r2SCAN meta-GGA gives Fe2Co5Be (Pbam) a mass per unit volume of 8.03 g/cc, an E$_{hull}$ (compound itself excluded from the hull) of 107 meV per atom, a crystal binding energy relative to isolated atoms of 4.64 eV per atom and a N(E$_{F}$) of 0.66 per eV per atom.
r2SCAN meta-GGA predicts that triclinic Al$_{11}$Mn$_{4}$ (spin polarisation off) has a mass per unit volume of 4.19 g/cc, a crystal binding energy relative to isolated atoms of 3.66 eV per atom and a N(E$_{F}$) of 0.427 per eV per atom.
r2SCAN meta-GGA predicts that Zr26MoO54 (Fm-3m) has a mass per unit volume of 6.24 g/cc, an E$_{hull}$ (compound itself excluded from the hull) of 63 meV per atom and a crystal binding energy relative to isolated atoms of 7.39 eV per atom.
r2SCAN meta-GGA predicts that NiMg$_{2}$Sc (I4/mmm) has a mass per unit volume of 3.37 g/cc, an E$_{hull}$ (compound itself excluded from the hull) of 46 meV per atom, a crystal binding energy relative to isolated atoms of 3.21 eV per atom and a N(E$_{F}$) of 0.61 per eV per atom.
r2SCAN meta-GGA gives Al$_{4}$Fe$_{3}$Mn$_{2}$ (C2/m) a mass per unit volume of 5.52 g/cc, an E$_{hull}$ (compound itself excluded from the hull) of 104 meV per atom, a crystal binding energy relative to isolated atoms of 4.04 eV per atom and a N(E$_{F}$) of 0.49 per eV per atom.
r2SCAN meta-GGA predicts that NiAs-type TiSb (P6$_{3}$/mmc) has a mass per unit volume of 6.39 g/cc, an E$_{hull}$ (compound itself excluded from the hull) of -54 meV per atom, a crystal binding energy relative to isolated atoms of 4.18 eV per atom and a N(E$_{F}$) of 0.77 per eV per atom.
r2SCAN meta-GGA gives BaSn3 (P63/mmc) a mass per unit volume of 6.34 g/cc, an E$_{hull}$ (compound itself excluded from the hull) of 28 meV per atom, a crystal binding energy relative to isolated atoms of 3.45 eV per atom and a N(E$_{F}$) of 0.40 per eV per atom.
r2SCAN meta-GGA predicts that Ga$_{2}$MnS$_{4}$ (I$\bar{4}$) has a mass per unit volume of 3.50 g/cc, an E$_{hull}$ (compound itself excluded from the hull) of -17 meV per atom and a crystal binding energy relative to isolated atoms of 3.87 eV per atom. In experiments on Ga2MnS4 (α, C2/c), the density is 3.6 g/cm³ (X-ray density).
r2SCAN meta-GGA gives SnZnMgO$_{4}$ (Imma) a mass per unit volume of 5.54 g/cc, an E$_{hull}$ (compound itself excluded from the hull) of 47 meV per atom and a crystal binding energy relative to isolated atoms of 4.61 eV per atom.
r²SCAN+D4 gives Zn$_{2}$TeCl$_{3}$ (P2$_{1}$/c) a mass per unit volume of 3.83 g/cc and an E$_{hull}$ (compound itself excluded from the hull) of 15 meV per atom.
r²SCAN+rVV10 predicts that NaSbSe$_{2}$ (R$\bar{3}$m) has a mass per unit volume of 4.95 g/cc, an E$_{hull}$ (compound itself excluded from the hull) of 24 meV per atom and a crystal binding energy relative to isolated atoms of 3.06 eV per atom. Experimentally, NaSbSe2 (β, NaCl type, high-temperature modification, Fm-3m) has a density of 4.68 g/cm³ (directly measured, not X-ray density).
r2SCAN meta-GGA gives chalcopyrite CuInSe2 (I-42d) a mass per unit volume of 5.68 g/cc, an E$_{hull}$ (compound itself excluded from the hull) of -35 meV per atom and a N(E$_{F}$) of 0.00 per eV per atom. Measurements on it find a density of 5.77 g/cm³ (chalcopyrite).
r2SCAN meta-GGA gives Pt (Fm-3m) a mass per unit volume of 21.18 g/cc, a crystal binding energy relative to isolated atoms of 5.68 eV per atom and a N(E$_{F}$) of 1.916 per eV per atom. In experiments on it, the density is 21.4 g/cm³ (at STP) and the cohesive energy is 5.6 eV per atom (sublimation energy).
r²SCAN+rVV10 predicts that ZnSr$_{2}$S$_{3}$ (Pnma) has a mass per unit volume of 4.00 g/cc, an E$_{hull}$ (compound itself excluded from the hull) of 28 meV per atom and a crystal binding energy relative to isolated atoms of 4.42 eV per atom.
r2SCAN meta-GGA gives hexagonal Li2O2 (P63/mmc) a mass per unit volume of 2.39 g/cc, an E$_{hull}$ (compound itself excluded from the hull) of -34 meV per atom and a crystal binding energy relative to isolated atoms of 3.74 eV per atom. Experimentally, Li2O2 (P63/mmc) has a density of 2.31 g/cm³ (hexagonal, 298 K).
r²SCAN+rVV10 predicts that alpha-P$_{4}$S$_{3}$ has a mass per unit volume of 2.13 g/cc, an E$_{hull}$ (compound itself excluded from the hull) of 4 meV per atom and a crystal binding energy relative to isolated atoms of 3.50 eV per atom. In experiments on it, the density is 2.03 g/cm³ (single crystal, direct density measurement).